[r2SCAN] La3BiN (No. 221): net magnetic moment μ = 0.0 Bohr magnetons per atom
[r2SCAN] LiSrN (No. 62): electronic contribution to the dielectric constant = 5.73, lowest optical phonon frequency at Γ = 68 cm⁻¹, ω_max(Γ) with LO–TO splitting = 590 cm⁻¹, mean wavenumber of the polar vibrational modes = 261 cm⁻¹
[PBEsol] HfPtZn (Cmcm): superconducting coherence length in the clean limit = 292 nm, electron–phonon coupling constant times mean square phonon energy = 90 meV², superconducting gap variation over the Fermi surface = 93 %, λL (clean limit) = 58 nm, electron-phonon-coupling-weighted log-average phonon energy = 10.6 meV
[HSE06] LuTiNbO6 (No. 8): energy above the convex hull of competing phases = 21 meV atom⁻¹
[HSE06] CsScI4 (I-4): computed electronic band gap = 3.9 eV
[HSE06] Tl17O7Br3 (P63/mmc): computed electronic band gap = 1.2 eV
[HSE06] CaLaO(BO3) (No. 25): computed minimum direct band gap = 3.13 eV
[r²SCAN+U] In2CrVO6 (No. 146) (remark: the magnetic order is undecided): maximum magnetic moment on an individual atom = 2.48 μB, μ_0M_s = 0.52 T, energy of the lowest non-ferromagnetic order relative to the ferromagnetic state = 0.0 meV per magnetic atom